Calculated properties

| formula | space group | theory | hole mass within layers [m_e] | hole density of states mass [m_e] | effective density of valence states at 300 K [per cm³] | distance to the next valence band of its spin [eV] | distance to the valence top of the other spin [eV] |
|---|---|---|---|---|---|---|---|
| At1 Cr1 S1 | Pmmn | r2SCAN+rVV10 | 0.49 | 0.82 | 1.9e+19 | 0.03 | 0.05 |